First-principles data

According to r2SCAN ΔSCF, an O atom (of a hydroxyl; neighbours Ga at 1.87 Å (which has 4 O), Zn at 2.09 Å (4 O), Zn at 2.09 Å (4 O); H at 1.000 Å; 1.0 Å from the defect) at interstitial H (charge +1; as a hydroxyl; nearest metals Ga at 2.5 Å, Zn at 2.5 Å, Zn at 2.5 Å, Zn at 2.6 Å and Ga at 3.0 Å) in InGaZnO4 in the amorphous state (remark: a learned potential made the glass; without the cell's charged background, about 0.2 eV higher per unit of positive charge) has a core-level O 1s binding-energy shift (relative to its element's mean in the defect-free film) of 2.10 eV.